YPd₂Ge₂ (100) (I4/mmm), 8.4 Å film
functional: rev-vdW-DF2
remark: doubtful: it includes the strain energy of another functional's geometry
γ_surf: 1.47 J m⁻²

Mg2ZrFeRh4 (P4/mmm)
functional: DFT-PBEsol
electronic density of states near the Fermi level (within about 0.4 eV): 0.373 states/eV per atom
spin polarization ratio near the Fermi energy: -6.05 %
maximum atom-resolved spin moment: 3.254 μ_B

ErCo₂Si₂ (I4/mmm)
functional: TM
electronic density of states near the Fermi level (within about 0.2 eV): 1.421 states/eV per atom
spin polarization ratio near the Fermi energy: -71.85 %
maximum atom-resolved spin moment: 2.666 μ_B

chalcopyrite CuTlS₂ (I4̄2d), neutral S vacancy defect, 32-atom cell
functional: DFT-r2SCAN
maximum host-atom displacement: 0.567 angstrom

Ti₄NbCN₄ (110) (I4/mmm), 8.5 Å film
functional: DFT-HSE06
calculated band gap: 0.00 eV

MgPd6Zn5 (Cmmm), (010) surface, 18.4 Å film
functional: PET-OMAD-S (machine-learned potential)
γ_surf: 1.46 J m⁻²

Ti2NbMo3N6 (R3), Zr substituting for Ti (site 1 of 2), 1 in 8
functional: WC
electronic density of states near the Fermi level (within about 0.4 eV): 0.354 states/eV per atom

Al8PAs5Sb2 (Cm), neutral Al vacancy (site 3 of 8), 32-atom cell, from the pure elements
functional: DFT-r2SCAN
defect formation enthalpy ΔHf: 4.36 eV

Y₂SiSe (I4₁/amd)
functional: DFT (LDA)
electronic density of states near the Fermi level (within about 0.2 eV): 0.208 states/eV per atom

ordered Si₀.₃₇₅Ge₀.₆₂₅O₂ (P1)
functional: DFT-HSE06
remark: doubtful: it includes the strain energy of another functional's geometry
energy of mixing ΔE_mix (reference states: SiO₂ and GeO₂, both in space group C2/c): 7.264 meV per atom

BaNi₂P₄ (I4/mmm)
functional: DFT-r2SCAN
a-axis length: 6.509 angstrom
length of lattice vector c: 5.789 angstrom
crystallographic density Dx: 5.126 g/cc
mean NN distance: 2.362 angstrom
mean Ni–neighbor distance (4 nearest neighbors): 2.205 angstrom

TaNb₂W₃ (101) (P4/mmm), 12.2 Å film
functional: HSE03
electronic density of states near the Fermi level (within about 0.2 eV): 0.779 states/eV per atom